Calculated properties

* gas-phase dissociative ionization e⁻ + Cu(acac)(NH3) → Cu(NH3)⁺ + acac + 2 e⁻, acac: acetylacetonato: B2GP-PLYP-D3(BJ)//ωB97X-D3(BJ) (remark: not checked against measurements) thermochemical threshold energy at 0 K 10.00 eV
* gas-phase dissociative ionization e⁻ + GeMe3(OCH2CF3) → GeMe3 + OCH2CF3⁺ (rearranged) + 2 e⁻: ωB97M-V//ωB97X-D3(BJ) (remark: not checked against measurements) thermochemical threshold energy at 0 K 11.96 eV